wurtzite AlN alloyed with Gd at 33.3% of the cation sites, (0001) film with ε$_{xx}$ = ε$_{yy}$ = +2% in the film plane, one Al$_{32}$Gd$_{16}$N$_{48}$ SQS supercell, all dipoles reversed together via the layered hexagonal structure | DFT (r2SCAN) | ferroelectric polarization P$_s$ along c, half of the total reversal 2P_s: 97.8 μC/cm²